Computed values

vacancy (CN = 4 site) neighboring Al and Mg (HfO2 host, Δμ(O) = −2 eV)
functional: VASP (PBEsol, Makov-Payne)
depth of the first electron: 0.249 eV
relaxation energy of the first electron: 1.11 eV
correlation energy U: 0.241 eV